Q: What does DD-PBE0 on HSE06 geometries give for a zirconium–calcium defect pair (Zr$_{Y}$–Ca$_{Y}$) in C-type yttrium oxide (charge +1, spin 1/2, on the Y site with 6 O at a mean 2.28 Å and the Y site with 6 O at a mean 2.28 Å, about C1 symmetry, nucleus: Y with 6 O at 2.17 to 2.54 Å, 2.54 Å from the atom with the most spin) (remark: the isotropic part lacks core polarization)?
A: The ⁸⁹Y isotropic hyperfine coupling constant is 8.29 MHz and the A$_{dip}$(⁸⁹Y) (A∥ = A$_{iso}$ + 2A_dip) is -2.09 MHz.